Simulation summary

Task: estimate the transition-state theory on rev-vdW-DF2//r2SCAN+rVV10 result for (ethylcyclopentadienyl)(pyrrolyl)ruthenium adsorbed on a full inhibitor layer of acetic acid (bound by AcOH + OH* → C2H3O2* + H2O; 3.4 per nm²) on amorphous SiO2 with 4.1 OH/nm² (1.45 nm² cell) (remark: not checked against measurements; one patch of a glass that a learned potential made; the slab has a lower form; with estimated vibrations).
Answer: Arrhenius E_des for intact molecular desorption at 250 °C 0.51 eV, log10 of the molecular desorption rate constant in s⁻¹ at 150 °C 11.8 and log10 of the molecular desorption rate constant in s⁻¹ at 250 °C 13.0